Crystal; Symmetry; System; Theory; Remark; Ionization energy [eV]
TiSi3C4(010) slab; #8; 6.3 Å thick; PBEsol; -; 5.01
ordered Hg0.4Zn0.6S0.8Se0.2(010) slab; #8; 7.9 Å thick; HSE06; -; 6.44
ordered In0.5Ga0.5P0.5Sb0.5(100) slab; #25; 6.3 Å thick; sX-LDA; -; 4.82
SrSnS2(100) slab; #31; 10.4 Å thick; PBEsol; -; 3.85
GaAl2BP4(11-20) slab; #156; 5.5 Å thick; HSE03; -; 5.43
HfSeH2; #166; 2D sheet, 3-layer; TASK; -; 5.87
MgCdZn4O6(100) slab; #12; 19.5 Å thick; WC; -; 5.44
RbVBr3; -; (10-10) film, about 13 Å thick, with Na for the outermost Rb; PBEsol; -; 3.26
In4GaNAs4; I-4; (100) surface, 9.1 Å film; HSE03; -; 5.21
SiTe2; #14; 2D sheet, 2-layer; HSE03; -; 5.46
CuMnBiSe3(010) slab; #11; 3.9 Å thick; r2SCAN; not the ground state; 5.17
Ga2AlN2As; Imm2; (100) surface, 3.4 Å film; r2SCAN; -; 4.03
LaBrI2(110) slab; #11; 11.6 Å thick; r2SCAN; -; 6.67
AgGaSTe(010) slab; #9; 12.7 Å thick; HSE06; -; 5.98
K2HgGeSe4(100) slab; #121; 11.9 Å thick; PBEsol; -; 5.50
Li2O; Fm-3m; (311) surface, 13.8 Å film; LDA; -; 4.55
HgGaTeI; #156; 2D sheet, 3-layer; HSEsol; doubtful; 4.84
AgBSe2; -; neutral Se-site vacancy (4-fold site) in a sheet, 32 atoms per supercell; PBEsol; doubtful; 5.38
Pb4GeTe5; I4; (110) surface, 21.3 Å film; PBEsol; -; 4.45
InTaO4; C2/m; (001) surface, 19.9 Å film; HSEsol; -; 9.35
ScTaCo2Bi2(110) slab; #31; 7.7 Å thick; SG4; -; 3.68
MgS(100) slab; #136; 10.2 Å thick; vdW-DF-cx; -; 6.66
La2S3(010) slab; #12; 18.9 Å thick; PBEsol; -; 4.95
M-type GdTaO4; C2/c; (110) surface, 4.8 Å film; HSEsol; -; 6.08
BaAgF5(010) slab; #2; 13.5 Å thick; HISS; -; 10.26
Cs2RuO2Cl4(100) slab; #139; 3.6 Å thick; HSE06; -; 7.46
K2NaBi(10-10) slab; #194; 4.9 Å thick; HISS; -; 2.01
LiCaGaN2(010) slab; #14; 13.8 Å thick; HSE06; -; 4.44
BaPdO3(10-10) slab; #186; 19.6 Å thick; r²SCAN+D3(BJ); -; 3.98
SrCa2Te3(010) slab; #71; 12.8 Å thick; HSE06; -; 5.08
SnGe4C(100) slab; #119; 3.8-Å-thick slab passivated with hydrogen; PBEsol+D3(BJ); -; 4.03
BiIn2Sb3Te9; #8; 2D sheet, 1 ML; r²SCAN+D3(BJ); -; 5.14